Simulation summary

optB88-vdW//r2SCAN+rVV10 run on clean Ru(0001), reaction [C2H5O]* + HfCl4 → Cl* + [C2H5O]HfCl3 at a full inhibitor layer of ethanol (bound by EtOH → C2H5O* + ½ H2; 5.7 per nm²), 1.57 nm² of surface per supercell (remark: not checked against measurements; the separated products may be too high) finished: ΔE, separated reactants → separated products = -0.06 eV
rev-vdW-DF2 run on dissociation step *CCCHCO → *CHCO + *C2 on the (110) facet of W (remark: not checked against measurements) finished: energy change of the surface reaction, each species adsorbed on its own = -0.90 eV
r²SCAN run on sphalerite-structure AlN:(Zn,Hf) with 8.33 at.% Zn and 8.33 at.% Hf relative to all cations, no applied stress, one SQS realization with cell contents Al40Zn4Hf4N48 (remark: not checked against measurements) finished: total energy difference with respect to the wurtzite phase = 38.2 meV per formula unit
RPBE ΔSCF on r2SCAN+rVV10 geometries run on p(2×1)-O/Mo(110) (0.5 ML, threefold hollow), Cl atom (bonded to 3 Mo of the surface; one of 2 alike) of reacted Cl2 (split into 2 × Cl (on Mo)), at a coverage of 0.89/nm² (remark: other products may be lower) finished: Cl 2p3/2 XPS peak position on a Fermi-referenced binding-energy scale calibrated with one measured line = 198.99 eV
HSE06 ΔSCF on r2SCAN+rVV10 geometries run on (101) surface of α-cristobalite SiO2 with a single-silanol density of 4.9 nm⁻², C atom (in C4H12NOSi; bonded to 3 H and C; one of 2 alike) of the adsorbed product of the step O-SiH2(NEt2)* + N2O → O-SiH(NEt2)(OH)* + N2 (earlier: SiH2(NEt2)2 binds at O-H and loses NEt2 as HNEt2), at a coverage of 0.61/nm² (remark: its lab check passed, but had no case like this; the product may have lower forms) finished: C 1s core ionization energy (relative to the vacuum level of the surface with no adsorbate, calibrated using one experimental peak) = 290.27 eV
HSE06 run on Bi3Rh (No. 62), after r2SCAN structural relaxation, unit cell with b < a < c (remark: without dispersion, so weakly bound layers or chains may lie too far apart) finished: Fermi velocity averaged over the Fermi surface = 5.79 ×10⁵ m/s
PBEsol on HSE06 geometries run on baddeleyite-type HfO2, defect pair of the H interstitial and a Ti dopant on a Hf site, charge 0, spin 1/2, about C1 symmetry, nucleus: O with 1 H at 1.80 Å, 2 Hf at 2.05 to 2.11 Å and 1 Ti at 2.09 Å, 2.09 Å from the atom with the most spin finished: a_iso(¹⁷O) = 4.55 MHz, ¹⁷O dipolar hyperfine coupling T (A∥ = a_iso + 2T) = -1.66 MHz, ¹⁷O nuclear quadrupole coupling e²Qq/h = -1.06 MHz, spin density integrated over the atom's Voronoi cell = 0.014 electrons
LAK with a full core hole on r2SCAN geometries run on glassy InGaZnO4, O atom (neighbours Ga at 1.83 Å (which has 4 O), Ga at 1.92 Å (4 O), In at 2.28 Å (4 O); 2.8 Å from the defect) at an O vacancy (charge 0; the missing O was bonded to 2 In and 2 Ga; nearest metals In at 1.6 Å, Ga at 2.0 Å, Ga at 2.4 Å, In at 2.6 Å and Zn at 2.9 Å) (remark: such values missed their lab check; a learned potential made the glass) finished: shift in the O K-edge absorption threshold with respect to the same atom without the defect = -0.87 eV, O K-edge XAS centroid shift vs. the same atom in the defect-free structure = -0.21 eV
HISS run on F dopant at the O site of amorphous Ga-Zn-O with cation ratio Ga:Zn = 2:1, at an O site with original Ga–O bond lengths of 1.84, 1.86 and 1.87 Å (remark: a learned potential made the glass; not checked against measurements; one site in one model) finished: energy change on filling the oxygen vacancy from ½F2 (charge 0 before and +1 after, Fermi level at the conduction band edge, negative if favourable) = -3.74 eV, energy change on filling the oxygen vacancy from ½F2 (charge +2 before and +1 after, Fermi level at the conduction band edge, negative if favourable) = -6.18 eV
RPBE run on two-Si-backed N dangling-bond trap near Si3N4 on polar-face GaN, 2.4 Å into the amorphous Si3N4 from interface 2, the N face, (000-1), of GaN against Si3N4, total charge 0, reaction: N-H + H′2 → N-H′ + HH′ (remark: one path at one site in one model; an end point may not be fully relaxed; more than one step, with one saddle converged; not checked against measurements) finished: E(TS) w.r.t. isolated passivated site (q = 0) + gas-phase H2 = 1.93 eV
rev-vdW-DF2 with spin-orbit coupling run on 4-layer stack of BN in Ab Bc Ca Ac stacking, atomic planes listed from the bottom, A/B/C for anions and a/b/c for cations (remark: not checked against measurements) finished: absolute K-point VBM position (referenced to the vacuum above) = -5.759 eV, VBM weight on layer 1 from the bottom = 100 %, VBM weight on layer 2 from the bottom = 0.00 %, VBM weight on layer 3 from the bottom = 0.00 %, VBM weight on layer 4 from the bottom = 0.00 %, CBM at M vs. vacuum (top surface) = -1.740 eV
r²SCAN run on RuAl (Pm-3m), in shear on (123) along [11-1], other stresses relaxed (remark: run without spin, though a magnetic state lies lower at the highest stress; past the first instability in r2SCAN) finished: true (Cauchy) shear stress when sheared by 21% = 19.7 GPa, true (Cauchy) shear stress when sheared by 24.5% = 20.7 GPa, true (Cauchy) shear stress when sheared by 26% = 20.9 GPa, true (Cauchy) shear stress when sheared by 28% = 20.6 GPa, true (Cauchy) shear stress when sheared by 31.5% = 19.6 GPa
r2SCAN+rVV10 run on lone indium adatom on suspended monolayer 1H-WSe2 with one W and three of its coordinating Se atoms missing, cut from the upper surface, deposited from above, final relaxed position, 77 atoms in the periodic sheet finished: highest occupied eigenvalue aligned to the electrostatic vacuum potential on the atom's side = -4.83 eV, E_LUMO vs. vacuum level on the side with the atom = -4.42 eV
a mean-field microkinetic model on RPBE//rev-vdW-DF2 (worse than guessing on published processes) run on thermal ALD of Ir on Ir(111) from IrH(CO)4, then O2, then H2, doses: 10 Pa for 2 s then 100 Pa for 10 s then 100 Pa for 10 s, with 5 s purges (remark: this model missed its lab check; the model has no sink for the precursor's carbon, so any that stays limits growth; etching; that may be false, as this functional puts deposition too far uphill; etching may be this functional's error) finished: net Ir deposition per ALD cycle at 100 °C = -32 atoms/nm²
RPBE on r2SCAN+rVV10 geometries run on orthorhombic (Pca2_1) HfO2(001) ferroelectric capacitor with Ti-terminated TiN(111) electrodes at zero bias, d = 6 cation planes, B1-phase TiN strained to be commensurate with the film, one domain, abrupt junctions, P referred to the cubic fluorite parent phase (remark: the same calculation in HSE06 missed its lab check; the film is so thin that its interfaces distort its middle) finished: conduction-band offset from the electrode Fermi level (P away from the interface) = 1.04 eV, electron injection barrier at the electrode to which the polarization points = 1.13 eV, hole Schottky barrier height with polarization pointing away from the interface = 3.51 eV, φBp at the interface where P points from the film into the electrode = 3.42 eV
ωB97M-V//ωB97X-D3(BJ) run on dissociative electron capture by gaseous CrI3 to give CrI2 + I⁻ (remark: not checked against measurements) finished: thermochemical threshold at 0 K = -1.65 eV
one-shot HSE06 on r2SCAN+rVV10 orbitals and geometries run on vacuum-separated Hf0.5Zr0.5O2 (100) slab containing 6 cation planes and constructed from the antipolar orthorhombic structure (space group Pbca), 10.0 x 5.2 x 5.1 Å reference cell for hkl, interleaved Hf and Zr planes, top and bottom surfaces each with 2 H2O adsorbed per 27 Å² cell (remark: not checked against measurements; sensitive to the arrangement of H; the k-mesh can miss a band edge) finished: mean IE of the two faces = 8.08 eV, χ (mean of both faces) = 2.27 eV, theoretical band-gap energy (counting any surface states) = 5.8 eV
RPBE//r2SCAN+rVV10 run on Cl-terminated Si(100)-(2×1), one Cl per dimer atom, etch step (*Ge)2(*GeCl)SiCl + HCl(g) → (*Ge)2SiCl2 + *GeHCl (HCl breaking the Si-Ge dimer bond; Ge in place of three of the site's Si neighbours), periodic surface cell, 1.18 nm² in area (remark: not checked against measurements) finished: E_ads of the reactant prior to reaction (more negative = stronger binding) = 0.02 eV, reaction energy relative to the separated reactants = 0.98 eV
r²SCAN run on the intrinsic stacking fault on (111) in a random fcc Cu0.75Au0.25 alloy, without segregation (remark: rough) finished: expansion normal to the fault plane = 0.02 Å
r2SCAN+rVV10 run on wurtzite GaN containing 16.7 at.% gadolinium relative to total cations, (0001) growth plane, -1% biaxial strain, disorder represented by a single quasi-random Ga40Gd8N48 supercell (remark: not checked against measurements) finished: longitudinal acoustic velocity along c (open circuit) = 6.84 km s⁻¹
ωB97M-V//ωB97X-D3(BJ) run on the gas-phase dissociative ionization e⁻ + Ca(O2CH)2 → Ca(O2CH) + O2CH⁺ (rearranged) + 2 e⁻ (remark: not checked against measurements) finished: thermochemical threshold at 0 K = 13.33 eV
rev-vdW-DF2//PBE0-D3(BJ) run on gas-phase reaction Al(CH3CH(CH2)CH3)2(hfac) → Al(CH3CH(CH2)CH3)(hfac) + CH3CH(CH2)CH3, hfac: hexafluoroacetylacetonate (remark: not checked against measurements) finished: enthalpy of reaction at 298 K = 226.5 kJ/mol
LDA run on wurtzite AlN with 4.17% Be and 4.17% Sn on the cation sublattice, no applied stress, one SQS realization with cell contents Al44Be2Sn2N48 (remark: the same calculation in r2SCAN+rVV10 missed its lab check) finished: thickness-mode electromechanical coupling coefficient kt² = 7.7 %
ωB97X-D3(BJ) run on gaseous SiCl(NH2)3⁻, doublet, in loosely held pieces, anion of: triaminochlorosilane (remark: the ion is at best metastable) finished: ZPE = 2.173 eV
rev-vdW-DF2//r2SCAN+rVV10 run on ZnMe2 adsorbed on Si0.5Ge0.5(100)-(2×1), with one H on each dimer atom, coverage 0.82 × 10¹⁴ cm⁻², molecular state (remark: not checked against measurements; one random arrangement of the alloy; at best metastable, as a reacted form is lower in r2SCAN+rVV10) finished: binding energy to the surface (negative if bound) = -0.33 eV
ωB97M-V//ωB97X-D3(BJ) run on electron-induced heterolytic cleavage SiFClBr2 → SiFClBr⁺ + Br⁻ in the gas phase (remark: not checked against measurements) finished: thermochemical threshold at 0 K = 8.68 eV
r2SCAN+rVV10 run on H-terminated Ge(100)-(2×1), one H per surface dimer atom, reaction Ge-H* + SiH2Cl2 → Ge-Cl* + SiH3Cl, 1.28 nm² of surface per supercell (remark: this method missed its lab check on barriers) finished: ΔE‡ (from the adsorbed state) = 1.35 eV, TS energy relative to separated reactants = 1.05 eV
HSE06-D3//r2SCAN+rVV10 run on acetic acid adsorbed on bare β-Ga2O3(010), coverage 0.73 per nm², intact (remark: the surface is metastable, as it has a lower form; at best metastable, as a reacted form is lower in r2SCAN+rVV10; a bond of the surface opens) finished: binding energy to the surface (negative if bound) = -2.14 eV
DLPNO-CCSD(T)/CBS//B3LYP-D4 plus ωB97M-V/SMD solvation run on neutral aqueous hydrolysis of SiCl2(OH)-Cl at the Si–Cl bond, extra explicit H2O: 3, medium: pure water, mechanism: associative (remark: this method missed its lab check; the change with temperature is unreliable) finished: log10(k_Eyring/s⁻¹) per bond at 80 °C in pure water = 5.8, log10(k_Eyring/s⁻¹) per bond at 160 °C in pure water = 5.8
HSE06 run on bixbyite In2O3 (No. 206), Fe dopant on an In site, charge 0, spin 5/2, on the In site with 6 O at a mean 2.19 Å, about C2 symmetry, nucleus: In with 6 O at 2.13 to 2.24 Å, 3.83 Å from the atom with the most spin, mean of 2 alike (remark: the isotropic part lacks core polarization) finished: isotropic part of the ¹¹⁵In hyperfine interaction = 4.02 MHz, axial component of the ¹¹⁵In hyperfine tensor, (A∥ − a_iso)/2 = 0.65 MHz
r²SCAN run on added Be atom in a-Si3N4, net charge 0, mean of per-cell minimum-energy sites (remark: not checked against measurements; a learned potential made the glass; the guest binds to a flaw of the glass in some cells) finished: solution energy relative to bulk Be = -0.52 eV, solution energy relative to a free beryllium atom = -4.32 eV
HSE06 on r2SCAN geometries run on amorphous indium gallium zinc oxide with an atomic ratio of In:Ga:Zn = 1:1:4, Ga atom (bonded to 4 O; 3.56 Å from the defect) at an O vacancy (charge +2; the missing O was bonded to 1 In, 1 Ga and 1 Zn; nearest metals Ga at 1.9 Å, In at 2.1 Å, Zn at 2.3 Å, Zn at 3.2 Å and Zn at 3.3 Å) (remark: such values missed their lab check; a learned potential made the glass; includes a lasting rearrangement of the glass; the sign means little, as η is near 1) finished: nuclear quadrupole coupling constant C_Q of ⁷¹Ga = 17.4 MHz